First-principles data

trigonal Br6 Li2 Sn1 in P3̄1m, No. 162 was studied in r²SCAN+D3(BJ) (remark: doubtful), where its effective mass of electrons equals 0.53 m₀.
orthorhombic Ga1 Rb1 Te2 in Ama2, No. 40 was studied in DFT (r2SCAN), where its effective mass of electrons equals 0.76 m₀.
tetragonal Mo1 O8 Pb2 W1 in I4̄, No. 82 was studied in DFT (PBEsol), where its effective mass of electrons equals 1.08 m₀.
alpha-PbO2-type SnO2 in Pbcn (-3% biaxial strain in the (100) plane) was studied in SOGGA, where its effective mass of electrons equals 0.18 m₀. In experiments on unstrained SnO2 (P42/mnm), the electron mass is 0.3 m_e (density-of-states).
Within DFT (PBEsol), NaCl3 in R-3m is found to have an effective mass of electrons of 0.72 m₀.
Within DFT (r2SCAN), CdHgS2 in Pna21 (+1.5% biaxial strain in the (001) plane) is found to have an effective mass of electrons of 0.09 m₀.
Within DFT (PBEsol), trigonal Mg1 Se2 Zn1 in P3m1, No. 156 is found to have an effective mass of electrons of 0.13 m₀.
Within rVV10, monoclinic C₂₀H₁₄S₂ in P2₁/c, No. 14 (at 4 GPa) is found to have an effective mass of electrons of 1.19 m₀.
ZrTiO4 in Pmmm (+2.4% uniaxial strain along [010]) was studied in DFT-LDA (remark: doubtful), where its effective mass of electrons equals 0.96 m₀.
Within DFT (PBEsol), tetragonal Mg4 S2 Se1 Te1 in P4̄m2, No. 115 is found to have an effective mass of electrons of 0.24 m₀.
alpha-MnSO₄ was studied in DFT (PBEsol), where its effective mass of electrons equals 1.72 m₀.
Within DFT (PBEsol), orthorhombic Mg2 Pb1 Se2 Te1 in Immm, No. 71 is found to have an effective mass of electrons of 0.30 m₀.
orthorhombic Ag1 C2 N3 in Pnma, No. 62 was studied in mTASK (remark: doubtful), where its effective mass of electrons equals 0.77 m₀.
orthorhombic O1 S2 Sc6 Se6 in Imm2, No. 44 was studied in DFT (PBEsol) (remark: doubtful), where its effective mass of electrons equals 1.54 m₀.
delafossite LaCuO₂ ((101̄0) biaxial strain, ε = +0.8%) was studied in hybrid DFT (HSE06), where its effective mass of electrons equals 0.71 m₀.
Within DFT (r2SCAN), LiLuCl4 in I41/a (+2.4% biaxial strain in the (100) plane) (remark: doubtful) is found to have an effective mass of electrons of 2.93 m₀.
Within DFT (PBEsol), wurtzite GaP (under +3% shear between [11̄00] and [0001]) (remark: doubtful) is found to have an effective mass of electrons of 0.18 m₀. Experiment gives unstrained GaP (zincblende, F-43m) an electron mass of 0.35 m_e.
rhombohedral Ac1 Bi1 Cd2 O6 in R3, No. 146 ((0001) biaxial strain, ε = -1.2%) was studied in DFT (r2SCAN), where its effective mass of electrons equals 0.29 m₀.
trigonal Pt1 S6 Se2 Sn3 in P3m1, No. 156 was studied in HLE17, where its effective mass of electrons equals 0.63 m₀.
triclinic C₄H₂₀Cl₆Ir₂O₆ in P1̄, No. 2 (uniaxially strained by +3% along [100], zero transverse strain) was studied in r²SCAN+D3(BJ) (remark: doubtful), where its effective mass of electrons equals 4.25 m₀.
monoclinic Ga1 Se2 Te2 Tl1 Zn1 in C2, No. 5 was studied in DFT (PBEsol) (remark: doubtful: the gap is so narrow that the bands may be inverted), where its effective mass of electrons equals 0.17 m₀.
monoclinic C₂H₈CdI₂N₄O₂ in P2₁/c, No. 14 was studied in rVV10, where its effective mass of electrons equals 0.64 m₀.
monoclinic C5 Fe1 S5 in C2/c, No. 15 (at 6 GPa) was studied in rev-vdW-DF2, where its effective mass of electrons equals 4.66 m₀.
Within r²SCAN+rVV10, orthorhombic B1 Ga1 P2 in Aem2, No. 39 (remark: doubtful: the gap is so narrow that the bands may be inverted) is found to have an effective mass of electrons of 0.54 m₀.
Within DFT (PBEsol), monoclinic K2 Ni1 O4 Pb1 in P2/m, No. 10 (remark: doubtful: the gap is so narrow that the bands may be inverted) is found to have an effective mass of electrons of 0.48 m₀.
Pb3Be2S5 in C2/m was studied in mBJ, where its effective mass of electrons equals 0.33 m₀.
monoclinic C₅H₅FIN in P2₁/m, No. 11 was studied in r²SCAN+D3(BJ), where its effective mass of electrons equals 2.27 m₀.
GaAsS4 in I-4 was studied in DFT-LDA, where its effective mass of electrons equals 0.56 m₀.
Within DFT (PBEsol), rhombohedral Cd6 Mg1 S7 in R3m, No. 160 ((0001) biaxial strain, ε = -0.75%) is found to have an effective mass of electrons of 0.14 m₀.
chalcopyrite MgSiP2 in I-42d (-4.5% uniaxial strain along [110]) was studied in LAK, where its effective mass of electrons equals 0.36 m₀.
Within SCAN+rVV10, orthorhombic Sc2 Se2 Te1 in Immm, No. 71 ((001) biaxial strain, ε = +1%) (remark: doubtful) is found to have an effective mass of electrons of 0.56 m₀.
dimorphite (As₄S₃) in Pnma, No. 62 (at 0.5 GPa) was studied in rev-vdW-DF2, where its effective mass of electrons equals 0.77 m₀.